Simulation summary

amorphous InGaZnO4, Ga atom (bonded to 4 O; 3.63 Å from the defect) at interstitial H (charge -1; as a hydroxyl; nearest metals Zn at 2.3 Å, In at 2.4 Å, Zn at 2.4 Å, Zn at 2.5 Å and Zn at 2.8 Å) | HSE06 on r2SCAN geometries (remark: such values missed their lab check; a learned potential made the glass; it may ionize in a larger cell; metals trap two of the electrons, and in HSE06 such forms are almost never as stable as charge +1; includes a lasting rearrangement of the glass) | NQCC C_Q for Ga-71: -11.3 MHz